Formula & Case & Method & Remark & Vertical (Franck–Condon) transition level from charge state -1 to -2, above E$_V$ of Si [eV] & Reorganization energy in the final charge state, q = -1 → -2 [eV] & Mass-weighted distortion ΔQ (-1/-2) [amu^½ Å] \\
\hline
vacant Si site near the boundary between Al$_2$O$_3$ and a Si(001) substrate & 8.6 Å into the Si from interface 2, the lower (001) face of Si against Al2O3, at a site bonded to 4 Si & DFT-HSE06 & one site in one model; a nearby site is lower; a lower state of another sort isn't counted; not converged with the cell's size; this method missed its lab check; includes rebonding & 1.41 & 0.51 & 7.7 \\